Calculated properties

- neutral Hf–O bond hydrolysis in Hf(OH)F2–OHf(OH)3 (HfO2 cluster model) in water, hydrolytic cleavage in neat water with 3 additional explicit waters: ωB97M-V/SMD//B3LYP-D4 (remark: this method missed its lab check; the metal has fewer neighbors than in many solids, so may react far more easily than its film; the metal may hold too few waters; ωB97M-V's barriers on metals are below measured ones; forms with a further bridge, which can be much lower, were left out) Gibbs energy barrier at 25 °C (largest rise from the reactants or any minimum reached first) 62.8 kJ/mol, log10 of the Eyring rate per bond in s⁻¹ (25 °C, in pure water) 1.8
- cubic GaAs, interstitial C, energetically preferred configuration in each charge state: r2SCAN meta-GGA (remark: the spin is unsure) relaxation volume (charge 0) 14.4 Å³, slope of the formation energy with tensile biaxial strain in the (001) plane (charge 0, minimum over orientations) -131 meV/%, slope of the formation energy with tensile biaxial strain in the (001) plane (charge 0, maximum over orientations) 37 meV/%, slope of the formation energy with tensile strain under uniaxial stress along [110] (charge 0, minimum over orientations) -64 meV/%, slope of the formation energy with tensile strain under uniaxial stress along [110] (charge 0, maximum over orientations) 58 meV/%
- AlN(10-10) with 1 ML of NH2 on Al and 1 ML of H on N (1 ML = one per top-layer atom of that element), C atom (in C2H5Zn; bonded to 2 H, C and Zn) of the adsorbed product of the step N-H* + ZnEt2 → N-ZnEt* + C2H6, surface coverage 1.08 nm⁻²: r2SCAN on r2SCAN+rVV10 geometries (remark: the product may have lower forms) Bader charge of C (ground state) -0.31 e, Bader charge of C (with the core hole, counting its charge) -1.15 e, adsorbate's gain of Bader electrons with the core hole (which overstates the charge transfer) 0.21
- NiF2(110) facet, reaction Ni* + PMe3(g) → Ni(PMe3)* at a top Ni atom (originally bonded to 5 F), surface area of 1.20 nm² per cell: ωB97M-V//r2SCAN+rVV10 (remark: not checked against measurements) reaction energy of the ligand's uptake -2.06 eV
- reaction TiCpCl3(g) + 2 (CH3)3CNH2(g) → TiN(s) + CpH(g) + CH3C(CH2)CH3(g) + CH3C(CH3)NH(g) + CH3(g) + 3 HCl(g): rev-vdW-DF2 (remark: this method missed its lab check, putting depositions too far uphill) electronic reaction energy 5.56 eV, reaction free energy with each gas at 1 bar (200 °C) 2.04 eV, reaction free energy with each gas at 1 bar (300 °C) 1.44 eV, reaction free energy with each gas at 1 bar (400 °C) 0.85 eV
- gaseous CHFI2, name: fluorodiiodomethane: G0W0@ωB97X-D3(BJ)//ωB97X-D3(BJ) binding energy of occupied level 1 (counted from the highest, with levels of like energy grouped) 9.7 eV, binding energy of occupied level 2 (counted from the highest, with levels of like energy grouped) 10.2 eV, binding energy of occupied level 3 (counted from the highest, with levels of like energy grouped) 10.7 eV, binding energy of occupied level 4 (counted from the highest, with levels of like energy grouped) 12.3 eV, binding energy of occupied level 5 (counted from the highest, with levels of like energy grouped) 13.5 eV, binding energy of occupied level 6 (counted from the highest, with levels of like energy grouped) 16.7 eV
- elementary step BH3* → BH2* + H* on I-covered Mo(110) with 6.2 preadsorbed I atoms per nm², in-plane cell area 1.12 nm²: rev-vdW-DF2 B-H distance in the transition state (breaking bond) 1.84 Å, magnitude of the transition state's imaginary frequency (rigid slab) 601 cm-1, net Bader charge on the adsorbate in the transition state -0.88 e, zero-point correction to the forward barrier -0.11 eV
- bare β-Ga2O3 (010) surface, surface Ga atom (bonded to 3 O, and to N of the adsorbate; level with the adsorbate-free surface's top heavy atom) beside intact adsorbed SiMe3(NMe2), surface coverage 0.73 nm⁻²: r2SCAN ΔSCF on r2SCAN+rVV10 geometries (remark: its lab check passed, but had no case like this; the surface is metastable, as it has a lower form) core-level Ga 2p3/2 binding-energy shift (relative to the substrate's own line) -0.17 eV, initial-state part of the Ga 2p3/2 shift (relative to the substrate's own line) -0.02 eV, final-state (screening) part of the Ga 2p3/2 shift (relative to the substrate's own line) -0.15 eV
- reaction NiCp2* → Ni(cyclo[CCHCHCHCH])(Cp)* + H* on Ni(111): harmonic transition-state theory on rev-vdW-DF2 (remark: this method missed its lab check on barriers; an adsorbate's ring lies on the surface, and has nearly left its metal) log10 of the backward rate constant in s⁻¹ (300 °C, per site at unit coverages) -9.0
- initially bare amorphous HfO2, then modified (added HF: 10.0 per nm²), recoil ejection of H from the surface, kick along the outward normal to the H atom, which has 1 H-F bond to the surface and lies 2.12 Å below the highest atom, 1.19 nm² cell at 0 K, one trajectory after a recoil of 7.709 eV: r2SCAN molecular dynamics (remark: a learned potential made the glass) force pulling the H back (at 1.42 fs) 2.13 eV/Å, force pulling the H back (at 2.96 fs) 4.71 eV/Å, force pulling the H back (at 4.82 fs) 4.80 eV/Å, force pulling the H back (at 7.19 fs) 2.44 eV/Å, force pulling the H back (at 11.53 fs) 0.78 eV/Å, force pulling the H back (at 18.55 fs) 0.16 eV/Å
- dissociation of adsorbed Al(CH3)3 into adsorbed Al(CH3)2 and CH3 on the Al-terminated Al3Ta(110) surface precovered with 17.2 aluminum atoms per nm², in-plane cell area 1.4 nm²: rev-vdW-DF2 (remark: this method missed its lab check on clean surfaces' barriers; the surface itself rearranges; the clean surface was searched harder than the layer; it binds differently on the clean surface; the clean surface's value is doubtful) energy of the transition state less that on the clean surface, both relative to the gas 0.37 eV
- Cu_Co at the Σ3 (112)[1-10] STGB in fluorite-structured CoSi2, 1 solute atom per 1.04 nm²: DFT (PBEsol) (remark: not checked against measurements; the fracture surfaces are metastable) Rice-Wang change in the work of separation per solute atom (negative if embrittling) (solute at its most stable site on either fracture surface) -1.23 eV
- the reaction Si3H8* → SiH3SiH2* + SiH3* on Ni/Si-terminated NiSi(111) precovered with 1.9 (Cp) per nm², 1.54 nm² cell: harmonic transition-state theory on RPBE//rev-vdW-DF2 (remark: the reactant is unbound in this method, so this means little) log10 of the forward rate constant in s⁻¹ (200 °C) 0.8, log10 of the forward rate constant in s⁻¹ (300 °C) 2.6, log10 of the forward rate constant in s⁻¹ (400 °C) 3.8
- zinc blende InP, Cu atom occupying an In lattice site, N↑ − N↓ equivalent to 2 μB at q = 0 and 1 μB at q = -1: HISS (remark: such values missed their lab check) emission width at 0 K (electron capture at charge 0) 0.13 eV, emission width at 0 K (hole capture at charge -1) 0.11 eV
- vitreous Zr2Al2O7, reaction Zr-O + NH3 → Zr-NH2 + H-O of one molecule with one Zr-O bond, for one 2.17 Å Zr–O linkage taken as typical, its attacked Zr having 7 bonds to O and its outgoing O having 1 to Al and 2 to Zr, at 97° and 107° to the linkage: transition-state theory on r2SCAN+rVV10 (remark: not checked against measurements; a learned potential made the glass; other bonds change too; may be several orders of magnitude too high; the search is unsure in glasses with a metal; includes the molecule's move from another atom, where it may react more easily; rough, as the saddle's unstable mode wasn't resolved; the attacked bond doesn't fully break; no tunnelling or back reaction) log10 of the rate constant in s⁻¹ (once the molecule is beside the bond, 25 °C) -21.4
- amorphous Ga-Zn oxide (Ga:Zn = 5:1), Ga atom (bonded to 4 O; to 5 O without the defect; 2.37 Å from the defect) at an O vacancy with one H 3.9 Å away (charge +1; as H on metal; the missing O was bonded to 3 Ga; the metals nearest to the vacant site are Ga at 1.8 Å, Ga at 2.1 Å, Ga at 2.4 Å, Ga at 2.9 Å and Ga at 3.2 Å): r2SCAN meta-GGA (remark: not checked against measurements; a learned potential made the glass; without the cell's charged background, about 0.2 eV higher per unit of positive charge; with the core hole its sign may differ) initial-state Ga 1s binding-energy shift (relative to its element's mean in the defect-free film) 0.76 eV, initial-state Ga 1s binding-energy shift (relative to the same atom without the defect) 0.50 eV
- Si3H8* on TaSi2(10-12) (Si-terminated) with 15.7 F per nm² pre-adsorbed, in-plane cell area 1.53 nm²: RPBE//rev-vdW-DF2 (remark: the same calculation in rev-vdW-DF2 missed its lab check on clean surfaces; the surface itself rearranges; the layer rearranges into a lower form than its reference; an adsorbed state may be short-lived; it may split as it lands; the layer has a lower arrangement that the search missed; the search may have missed a lower arrangement of the layer; may include a further rebuilding of the surface) adsorption energy (negative if bound) 0.53 eV
- intermetallic Ni2Al3 (space group P-3m1), vacancy-mediated Zn diffusion, substitutional on the Al site, paired with V_Al: r2SCAN meta-GGA (remark: this method missed its lab check; an upper bound) activation energy of diffusion at a fixed vacancy concentration 0.80 eV
- otherwise H-covered Si(001)-2×1, reaction Sb(CH3)3(g) → Sb(CH3)2* + CH3* (dissociative adsorption) at neighbouring atoms of two dimers in one row (bare Si and bare Si), 2.36 nm² cell: r2SCAN+rVV10 length of the new Sb-Si bond in the product 2.60 Å, length of the new C-Si bond in the product 1.89 Å
- amorphous InGaO_x (In/Ga = 2/1), O atom (bonded to 3 In at 2.08 to 2.19 Å), melt-quench model no. 8, without defects: HSE06 on r2SCAN geometries (remark: such values missed their lab check; a learned potential made the glass) quadrupole coupling C_Q of ¹⁷O 2.70 MHz
- β-Si3N4(0001) with surface densities of 6.0 nm⁻² for NH2 and 6.0 nm⁻² for NH, band of the symmetric N-H stretch of weakly hydrogen-bonded NH2 bonded to Si (7 modes per cell) at the reacting site before the step N-H* + HfI4 → N-HfI3* + HI, in-plane cell area of 1.5 nm²: r2SCAN+rVV10 (remark: not checked against measurements) infrared intensity (per cell, field normal to the surface) 0.0 km/mol
- 3C-GaP, As atom occupying a Ga lattice site, N↑ − N↓ equivalent to 0 μB at q = +2 and 1 μB at q = +1: r2SCAN meta-GGA (remark: the same atoms are lower as another defect) mass-weighted displacement ΔQ between the charge states (+2/+1) 1.40 amu^½ Å, largest displacement of an atom between the charge states (+2/+1) 0.09 Å
- wurtzite AlN with Zn on 8.33% of the cation sites and Zr on 8.33% of the cation sites, (0001) film at +1% biaxial strain, one quasi-random Al40Zn4Zr4N48 cell, lowest unconstrained path found for polarization reversal in 48 formula units: r2SCAN+rVV10 (remark: not checked against measurements) switching barrier 80.6 meV per formula unit
- F-doped amorphous In-Zn-O (one F_O, In:Zn = 1:5), n-type limit (E_F at the CBM), references ½F2 and ½O2: r2SCAN meta-GGA (remark: a learned potential made the glass; not checked against measurements) standard deviation over sites of the formation energy (charge +1) 0.41 eV
- SiF3-SiH3 silicon model cluster with its Si-Si bond oxidized by H2O2 + F⁻ in aqueous solution, multi-step oxidation pathway, 3 extra explicit waters, 1 mol L⁻¹ pre-associated etchant: DLPNO-CCSD(T)/CBS//B3LYP-D4 plus ωB97M-V/SMD solvation (remark: this method missed its lab check) Gibbs energy of the reactant complex relative to the separated reactants (25 °C) 28.4 kJ/mol, Gibbs energy of the first intermediate relative to the separated reactants (adduct, 25 °C) -28.0 kJ/mol, Gibbs energy of the second intermediate relative to the separated reactants (adduct, 25 °C) 32.0 kJ/mol, Gibbs energy of the third transition state relative to the separated reactants (Si-O forms, Si-Si breaks, O-O breaks and H transfer, 25 °C) 40.0 kJ/mol, Gibbs energy of the product complex relative to the separated reactants (25 °C) -580.0 kJ/mol
- amorphous GeO2, reaction Ge-O + HCl → Ge-Cl + H-O of one molecule with one Ge-O bond, at one 1.74 Å bond picked for a low product, with the attacked Ge bonded to 4 O, and the leaving O to 2 Ge at an angle of 136° to the bond, before the molecule comes: r2SCAN+rVV10 (remark: a learned potential made the glass) Bader charge of the attacked Ge 2.50 e, Bader charge of the leaving O -1.25 e
- Ti(N(CH3)2)3 adsorbed on the Si/Ti-terminated (0001) surface of Ti5Si3: optB88-vdW//rev-vdW-DF2 (remark: the same calculation in rev-vdW-DF2 missed its lab check; the program warned about an electronic state) formation energy (against Ti(s), CH4(g), NH3(g) and H2(g)) 0.79 eV
- amorphous InGaZnO_x (In/Ga/Zn molar ratio 3/1/2), Zn atom (bonded to 4 O; 2.89 Å from the defect) at an O vacancy with one H 2.8 Å away (charge -1; as H on metal; the missing O was bonded to 1 In, 1 Ga and 2 Zn; the metals nearest to the vacant site are Ga at 1.5 Å, In at 1.8 Å, Zn at 2.7 Å, Zn at 2.9 Å and Zn at 3.0 Å): LAK on r2SCAN geometries (remark: such values missed their lab check; a learned potential made the glass; it may ionize in a larger cell; metals trap two of the electrons, and in HSE06 such forms are almost never as stable as charge +1; the sign means little, as η is near 1) quadrupole coupling C_Q of ⁶⁷Zn -13.2 MHz
- MFM capacitor at V = 0 (film: Pca21 Hf0.5Zr0.5O2 (001), both electrodes: TiN (111) with Ti termination), 8 cation layers, ordered alloy, rock-salt TiN pseudomorphic to the film, abrupt, single domain, P = 0 for cubic fluorite, electrode metal of the first plane at the top interface substituted by Mo, P pointing away from the top interface: r2SCAN+rVV10 (remark: not checked against measurements; the film became distorted at an interface) out-of-plane polarization in the film's middle as a share of the bulk's 82 %
- amorphous InGaZnO_x (In/Ga/Zn molar ratio 3/1/1), Ga atom (neighbours O at 1.89, 1.95, 2.04, 2.05, 2.08 and 2.22 Å; nearest metal Ga at 2.89 Å; 6.03 Å from the defect) at an O vacancy holding one H (charge 0; as H on metal; the missing O was bonded to 2 In and 2 Zn; nearest metals Zn at 1.9 Å, In at 2.3 Å, In at 2.3 Å, Zn at 2.5 Å and Zn at 3.1 Å): LAK on r2SCAN geometries (remark: a learned potential made the glass; it may ionize in a larger cell; this form is never the stable one in HSE06) net s spin on the atom (in its PAW sphere) 0.007 electrons, net p spin on the atom (in its PAW sphere) 0.004 electrons, net d spin on the atom (in its PAW sphere) 0.001 electrons
- F-decorated V_S near the interface between amorphous SiO2 and monolayer MoS2, within 1L MoS2, 1.5 Å away from interface no. 1: HISS (remark: one site in one model; the same calculation in HSE06 missed its lab check) transition level above valence band of monolayer MoS2 (+1/0) 0.93 eV, transition level above valence band of monolayer MoS2 (0/-1) 2.05 eV
- baddeleyite (ZrO2), Hf atom occupying a Zr lattice site adjacent to a Ge atom occupying a Zr lattice site, charge +1, spin 1/2, about C1 symmetry, nucleus: Ge with 6 O at 1.85 to 2.15 Å, part of the defect, 2.88 Å from the atom with the most spin: PBEsol on HSE06 geometries quadrupole coupling eQVzz/h of ⁷³Ge -19.9 MHz, net spin on the atom (in its Voronoi cell) -0.002 electrons